First-principles data

Sb4S3SeTe2 [Cm] by r²SCAN0 → calculated widest DOS gap near the Fermi level E$_F$ 0.951 eV, calculated ε(lowest unoccupied) − ε(highest occupied) 0.951 eV
AuSb(100) surface [Pnma], 12.3 Å slab by optB86b-vdW (remark: doubtful: it includes the strain energy of another functional's geometry) → surface energy γ 0.9 J/m2
TaMo2ReSe8 [Pmm2] by HISS → maximum atom-resolved spin moment 0.654 Bohr magnetons
ZrCu$_2$Ga(10$\bar{1}$0) surface [P6$_3$/mmc], 7.2 Å slab by r2SCAN → calculated electronic band gap 0.0 eV
VSnSe$_4$ [P2/m] by HSE06+D3(BJ) → maximum atom-resolved spin moment 1.393 Bohr magnetons
Y$_8$CP$_3$Se$_3$ [R$\bar{3}$m], Zr$_\text{Y}$ (6-fold site), 1 of 16 replaced by HSE06 → mean density of states in a window of roughly ±0.4 eV centred on E$_F$ 0.387 states/eV per atom
cubic BaNbO$_3$, Cs$_\text{Ba}$, 1 of 8 replaced by optB86b-vdW → mean density of states in a window of roughly ±0.4 eV centred on E$_F$ 0.270 states/eV per atom
Sc$_2$SiSe(001) surface [Cmcm], 3.7 Å slab by HSE06 → calculated electronic band gap 0.0 eV
NbPt3 [P21/m], Ag substituting for Nb (site 2 of 2), 1 in 8 by r²SCAN+SOC → mean density of states in a window of roughly ±0.4 eV centred on E$_F$ 0.598 states/eV per atom
ZrSnS$_4$ [Pmn2$_1$], two-dimensional (2D) nanosheet, 1 ML by HSE12s → EA 6.2 eV
Fe$_5$Co [P$\bar{3}$m1] by vdW-DF2 (remark: doubtful: it includes the strain energy of another functional's geometry) → E$_f$ 0.1 eV/atom
Ti$_3$TaIn$_2$ [P4/mmm] by PET-OMat-S (machine-learned potential) → incompressibility 103 GPa